With DFT (PBEsol), we obtain for orthorhombic HfZr₂Ru₄Ge₄ (Immm, orthorhombic) a density of states within about 0.4 eV of the Fermi level of 0.663 states/eV per atom, a shear modulus (Hill average) of 73.69 GPa, a Young's modulus (Hill average) of 196.4 GPa, a Poisson's ratio (Hill average) of 0.333, a longitudinal speed of sound in a polycrystal of 5.458 km/s and a transverse speed of sound in a polycrystal of 2.734 km/s.
With WC, we obtain for orthorhombic B₅Al₃PSb₇ (Pmm2, orthorhombic) (-0.8% uniaxial strain along [100]) a density of states within about 0.4 eV of the Fermi level of 0.085 states/eV per atom.